First-principles data

Q: What does LAK on r2SCAN geometries give for an In atom (bonded to 5 O; 3.73 Å from the defect) at interstitial H (charge -1; as H on metal; nearest metals Zn at 1.6 Å, Zn at 1.7 Å, Zn at 2.5 Å, Zn at 2.9 Å and Zn at 3.1 Å) in amorphous InGaZnO4 of low density (5.53 g/cm³) (remark: such values missed their lab check, which had only other elements; a learned potential made the glass; usually not the lowest form at this charge; includes a lasting rearrangement of the glass)?
A: The quadrupole coupling constant C_Q of ¹¹⁵In is 281 MHz.

Task: estimate the r2SCAN with semicore states result for an In atom (bonded to 6 O at 2.11 to 2.40 Å) (the lower in coupling of 2 such) in amorphous InGaZnO_x (In/Ga/Zn molar ratio 5/1/3) (undefected host, quenched structure no. 1) (remark: such values missed their lab check, which had only other elements; a learned potential made the glass; the sign means little, as η is near 1).
Answer: quadrupole coupling constant C_Q of ¹¹⁵In -59 MHz

Task: estimate the HSE06 on r2SCAN geometries result for an In atom (bonded to 5 O; 3.49 Å from the defect) at an O vacancy holding one H (charge +1; as H on metal; the missing O was bonded to 3 In and 1 Zn; nearest metals In at 2.1 Å, In at 2.3 Å, Zn at 2.4 Å, In at 2.7 Å and Zn at 3.1 Å) in amorphous In-Ga-Zn oxide (In:Ga:Zn = 4:2:3) (remark: such values missed their lab check, which had only other elements; a learned potential made the glass).
Answer: quadrupole coupling constant C_Q of ¹¹⁵In 143 MHz

Q: What does LAK on r2SCAN geometries give for an In atom (with a share of the trapped electrons; neighbours O at 2.08, 2.11, 2.21 and 2.27 Å; nearest metal In at 3.03 Å; 2.26 Å from the defect) at an O vacancy holding one H (charge -1; as H on metal; the missing O was bonded to 2 In and 1 Ga; nearest metals In at 1.9 Å, Ga at 2.1 Å, In at 2.3 Å, Zn at 2.7 Å and Zn at 3.2 Å) in amorphous InGaZnO_x (In/Ga/Zn molar ratio 2/1/1) (remark: such values missed their lab check, which had only other elements; a learned potential made the glass; it may ionize in a larger cell; metals trap two of the electrons, and in HSE06 such forms are almost never as stable as charge +1)?
A: The quadrupole coupling constant C_Q of ¹¹⁵In is 207 MHz and the asymmetry parameter η of the electric field gradient tensor is 0.07.